Simulation summary

According to PBEsol on HSE06 geometries, a cadmium-on-indium substitution (Cd_In) in c-indium oxide (charge 0, spin 1/2, on the In site with 6 O at a mean 2.19 Å, about C2 symmetry, nucleus: In with 6 O at 2.17 to 2.19 Å, 2.19 Å from the atom with the most spin, mean of 2 alike) has an indium-115 quadrupole coupling constant eQV_zz/h of 152 MHz and a spin-up minus spin-down electron count in the atom's Voronoi cell of 0.000 electrons.